Computed values

According to r2SCAN+SOC, substitutional Cd on the Ir site in IrSn (#164) (1 in 18) has a density of states within about 0.4 eV of the Fermi energy of 0.410 states/eV per atom.
According to r2SCAN+D3(BJ)-ATM, Ca₂CuGe₂ (#12) has a density of states within about 0.4 eV of the Fermi energy of 0.316 states/eV per atom.